First-principles data

r2SCAN+rVV10 gives KAuI6 (P-1) a conduction-band density-of-states effective mass of 1.7 m_0, an effective density of states in the conduction band at room temperature of 5.3e+19 cm⁻³, an energy separation to the next conduction band of 0.87 eV, an effective mass (holes) of 1.5 m_0, a hole density-of-states effective mass of 1.8 m_0 and an effective density of states at the valence band edge at room temperature of 6.2e+19 cm⁻³.